Simulation summary

ordered Ge₀.₅Sn₀.₅S₀.₅Se₁.₅ (Cm, no. 8) by rev-vdW-DF2 (remark: doubtful: the gap is so narrow that the bands may be crossed or inverted) => calculated energy band gap 0.12 eV
SiC (Pnnm, no. 58) by rMGGAC => calculated energy band gap 1.36 eV [experiment: SiC (6H): band gap 3.0 eV (indirect, approximate)]
cubic Pt₃Al, biaxially strained by +1% in the (111) plane by HSEsol => calculated energy band gap 0.00 eV
beryllium arsenide (BeAs₂) (C2/c, no. 15), biaxially strained by +0.8% in the (001) plane by rMS-RPBEl => calculated energy band gap 0.60 eV
Na₂VS₂F (C2/m, no. 12), [010], [100] shear strain component = +2.25% by HSE06 hybrid DFT (remark: doubtful) => calculated energy band gap 1.68 eV
TaNbZr2Se6Te2 (P3m1), on the lattice of TaNbPt2Se6Te2 by HSE06 hybrid DFT => calculated energy band gap 0.00 eV
Cd₂Zn₄S₃Se₃ (P3m1, no. 156) by EV93 => calculated energy band gap 1.40 eV
mercury sulfide (HgS) (P3m1, no. 156) by HSE06 hybrid DFT => calculated energy band gap 0.40 eV [experiment: HgS (P3121): band gap 2.1 eV (red form)]